r²SCAN+rVV10 with HSE06 band edges run on bcc Na(110) on orthorhombic Si₂N₂O(010), lattice match 3 (remark: this method failed a lab check: a barrier's change between two metals on one substrate) finished: n-type SBH = 2.95 eV, p-type SBH = 3.70 eV
r²SCAN+rVV10 with HSE06 band edges run on fcc Pd(100) on olivine-type Ca₂GeO₄(100), lattice match 2 (remark: this method failed a lab check: a barrier's change between two metals on one substrate) finished: n-type SBH = 2.43 eV, p-type SBH = 3.02 eV